Computed values

| Formula | Symmetry | Case | Functional | Result |
|---|---|---|---|---|
| trigonal Gd$_2$CN$_2$O$_2$ | P-3m1, trigonal | - | PBEsol+U | highest spin moment of any atom 6.849 Bohr magnetons |
| orthorhombic Ta-Cr-Ir-Ni compound TaCrIrNi | Pmmm, orthorhombic | - | DFT-PBEsol | net magnetization 0.03 μ_B/atom |
| tetragonal IrAlO$_4$ (iridium aluminum oxide) | I4$_1$md, tetragonal | at 2.5 GPa | DFT-r2SCAN | theoretical bandgap energy 0.00 eV |
| tetragonal CsLaSn$_2$O$_6$ (cesium lanthanum tin oxide) | P4/mmm, tetragonal | -1% uniaxial strain along [001] | BLYP | theoretical minimum direct energy gap 1.151 eV |